Calculated properties

Within DFT-r2SCAN, Sc2C3N6 in R-3c is found to have a cell volume per atom of 13.5 Å³/atom.